| formula | space group | case | method | remark | result |
|---|---|---|---|---|---|
| TaMoSb | P4/nmm | - | DFT-r2SCAN | - | density ρ 10.70 g/cm³; formation energy ΔEcp relative to the most competing phases 165 meV atom⁻¹; cohesive energy (E_coh) 5.39 eV/atom; density of states at the Fermi energy 0.73 per eV per atom |
| Ta8C6N3 | P-31m | - | DFT-r2SCAN | - | formation enthalpy -0.82 eV/atom |
| CdZnO2 | Pna21 | - | DFT-HSE06 | - | computed direct gap Eg^dir 1.62 eV; density ρ 6.25 g/cm³; formation energy ΔEcp relative to the most competing phases 13 meV atom⁻¹ |
| Ga8CuNa7Si16O48 | C2 | - | DFT-r2SCAN | - | shear modulus of elasticity 72 GPa; modulus of elasticity in tension 183 GPa |
| W4Mn2K3Cs9O24 | P1 | - | r2SCAN+U | - | average volume per atom 21.4 Å³ per atom |
| TaRhO4 | Pnc2 | - | DFT-r2SCAN | - | average volume per atom 11.1 Å³ per atom |
| TaZnLaSrO6 | P2_1 | - | HSEsol | - | computed Eg 5.63 eV |
| Bi4GaW4Ta9Cs | Pmmm | (001)-oriented surface | DFT-r2SCAN | - | surface energy per unit area 0.22 J m-2 |
| K3Cs3Ge4O | P6_3mc | (21-31)-oriented surface | DFT-r2SCAN | may be polar | surface energy per unit area 0.28 J m-2 |
| W2Ta14CsSi16N40 | C2 | - | DFT-r2SCAN | - | flatness of the equilibrium crystal habit 18.81; relative area of the most exposed facet family in the Wulff construction 92 % |
| SnScBiO6 | P321 | - | r2SCAN+rVV10 | - | bulk elastic modulus 175 GPa |
| Heusler SnPd2Yb | - | (110)-oriented surface | RPBE | - | E_ads(O) from RPBE -0.16 eV; RPBE-calculated adsorption energy E_ads for CO -0.91 eV; difference in adsorption energy (O minus CO) calculated with the RPBE functional 0.74 eV |
| RbTaP2O8 | P-3 | - | DFT-r2SCAN | - | density ρ 4.01 g/cm³; formation energy ΔEcp relative to the most competing phases -15 meV atom⁻¹; cohesive energy (E_coh) 5.86 eV/atom |
| CoFeMoTaSi2 | Pmn2_1 | - | r2SCAN+rVV10 | - | shear modulus of elasticity 135 GPa; modulus of elasticity in tension 341 GPa |
| HfZr3N4 | Pm-3m | (100) surface, slab: large | RPBE | - | E_ads(H) from RPBE -0.25 eV |
| W4NiS8 | R3m | - | DFT-r2SCAN | - | formation enthalpy -0.78 eV/atom |
| Pt3OsSi2 | P-4m2 | (210)-oriented surface | DFT-r2SCAN | - | E_vac − EF 5.14 eV |
| BiSr2I | Fd-3m | - | r2SCAN+rVV10 | - | average volume per atom 40.4 Å³ per atom |
| Cu2BaO4 | Cmmm | - | DFT-r2SCAN | - | formation enthalpy -1.45 eV/atom |
| Si39C41 | I-4 | - | DFT-r2SCAN | - | bulk elastic modulus 230 GPa |
| Ru4Ag4O13 | R-3m | - | DFT-r2SCAN | - | density ρ 6.70 g/cm³; formation energy ΔEcp relative to the most competing phases 49 meV atom⁻¹; cohesive energy (E_coh) 4.22 eV/atom; density of states at the Fermi energy 0.25 per eV per atom |
| Ni6Ag3Cd2In13 | P3m1 | (0001) surface, slab: large | learned potential, on a structure that it relaxed and DFT didn't | - | E_ads(C) from an ML potential on its own relaxed geometry without DFT relaxation 4.46 eV; adsorption energy of CH3 predicted by a machine-learned interatomic potential on its own optimized structure, with no DFT optimization 0.64 eV; C adsorption energy minus CH3 adsorption energy from a machine-learned potential (geometry optimised with that potential, not DFT) 3.82 eV |
| Bi7IrMg8K8 | P4mm | - | r2SCAN+rVV10 | - | bulk elastic modulus 24 GPa |
| Be3Zn2Te5 | P2_1 | - | DD-r2SCANH with spin-orbit coupling | - | computed Eg 2.77 eV |
| Ag3SrF6 | Cmmm | - | DFT-r2SCAN | - | average volume per atom 16.9 Å³ per atom |
| LiCd2AlTe4 | I-4 | - | DFT-HSE06 | - | computed direct gap Eg^dir 2.30 eV |
| HfGaTe | P4/nmm | - | DFT-r2SCAN | - | density ρ 9.70 g/cm³; formation energy ΔEcp relative to the most competing phases 120 meV atom⁻¹; cohesive energy (E_coh) 4.45 eV/atom; density of states at the Fermi energy 0.43 per eV per atom |
| GaFePd2 | I4/mmm | - | DFT-r2SCAN | - | maximum local magnetic moment 3.27 μ_B; net magnetization 0.00 T; Fermi-level spin polarization magnitude 0.00 %; lowest energy among non-FM spin configurations, referenced to FM -4 meV per magnetic atom |
| Mn4Bi2O17 | P-1 | - | r2SCAN+rVV10 | - | formation enthalpy -1.18 eV/atom |
| Hf2SiN4 | Fd-3m | (100)-oriented surface | DFT-r2SCAN | - | surface energy per unit area 1.51 J m-2 |
| LaVO4 | I41/a | - | DFT-r2SCAN | - | area-weighted mean surface energy from the Wulff construction 0.84 J m-2; relative area of the most exposed facet family in the Wulff construction 46 %; flatness of the equilibrium crystal habit 1.2; elongation of the equilibrium crystal shape 1; sphericity of the Wulff shape 0.94; energy of formation of a 5 nm nanocrystal -3.178 eV/atom |
| Sc2MgO4 | R3m | - | DFT-HSE06 | - | computed Eg 5.91 eV |